We ran DFT-r2SCAN on diffusion of the Ir self-interstitial along the Σ5 (310)[001] symmetric tilt grain boundary in CsCl-type IrAl (remark: not checked against measurements) and found that its ΔE_seg (reference: same defect in bulk IrAl, negative = segregation favored) is -7.78 eV.